- rock salt YBi in Fm-3m, relaxed using the r2SCAN functional: r²SCAN with spin–orbit coupling + Boltzmann transport with a constant mean free path (remark: not checked against measurements; without dispersion, so weakly bound layers or chains may lie too far apart) transverse orbital magnetoresistance Δρ/ρ at Bλ = 100 T nm (averaged over three axes) 1.2 %, transverse orbital magnetoresistance Δρ/ρ at Bλ = 1000 T nm (averaged over three axes) 72 %, longitudinal orbital magnetoresistance Δρ/ρ at Bℓ = 100 T nm, averaged over three axes 0.070 %, longitudinal orbital magnetoresistance Δρ/ρ at Bℓ = 1000 T nm, averaged over three axes 1.8 %